Simulation summary

According to PBE0-D3(BJ), the gas-phase reaction ZrCp(NMe2)3 → Zr(NMe2)3 + Cp has a min. d(Zr-C) to the dissociating ligand, reactant structure of 2.529 Å, a maximum Zr-C distance to the leaving ligand in the reactant of 2.578 Å, a sum of Wiberg-Mayer bond orders to the leaving ligand of 1.01, a Bader charge of the leaving ligand in the reactant of -0.57 e and an unrelaxed electronic dissociation energy of 467 kJ/mol.